Computed values

formula & system & functional & Mg–F nearest-neighbour bond length for charge +2 [Å] \\
\hline
rhombohedral AlF$_{3}$ & $\mathrm{Mg_{i}}$ & DD-RSH-CAM & 2.01 \\
cubic CaF$_{2}$ & $\mathrm{Mg_{i}}$ & r2SCAN meta-GGA & 2.13 \\